With DD-PBE0 on HSE06 geometries, we obtain for the Mg(B)-B(N) complex in hexagonal boron nitride (at the measured lattice, charge +2, spin 1/2, about Cs symmetry, nucleus: B with 2 N at 1.42 to 1.48 Å, 2.9 Å from the atom with the most spin, mean of 2 alike) an isotropic hyperfine parameter a for ¹¹B of -0.30 MHz, a b(¹¹B) (A∥ = a + 2b) of 4.96 MHz, a ¹¹B quadrupolar coupling constant CQ of 3.08 MHz and a Voronoi spin population of the atom of 0.076 electrons.